Simulation summary

[HSE06 hybrid DFT] TiSnS4, two-dimensional structure, both in-plane lattice constants changed by +2%: ionization potential = 7.14 eV
[r2SCAN meta-GGA] boron nitride, two-dimensional structure, both in-plane lattice constants changed by -1%: ionization potential = 5.99 eV
[RPBE] AuAlSe2, two-dimensional structure, both in-plane lattice constants changed by +1.5% (remark: doubtful): ionization potential = 5.27 eV
[r2SCAN meta-GGA] Ga4Se3S, sheet (remark: doubtful): ionization potential = 6.09 eV
[HSE06@PBE] SnSb2Te4, two-dimensional structure, both in-plane lattice constants changed by +1.5%: ionization potential = 5.20 eV
[DFT-LDA] plumbous oxide, two-dimensional structure, at the lattice parameters of SnO: ionization potential = 5.21 eV
[revTPSS] GST-124, two-dimensional structure (remark: doubtful): ionization potential = 5.01 eV
[HSEsol] GeS, sheet, +2.4% uniaxial strain in its plane, at right angles to a shortest lattice vector, other dimensions held: ionization potential = 5.08 eV
[DFT (PBE)] GeSb2S4, two-dimensional structure (remark: doubtful): ionization potential = 6.07 eV
[DFT (PBEsol)] Mn2AsPS6, two-dimensional structure (remark: doubtful): ionization potential = 4.87 eV
[DFT (PBE)] cadmium dichloride, two-dimensional structure, εyy = +3%, other strain components zero, y in-plane and ⊥ shortest lattice vector: ionization potential = 8.03 eV
[DFT (PBE)] GeBiInTe4, two-dimensional structure, -1.2% uniaxial strain along the shortest lattice vector (remark: doubtful: the cells may differ in a second way, such as a distortion that only some of them made, so their differences needn't come from the stated change): ionization potential = 5.18 eV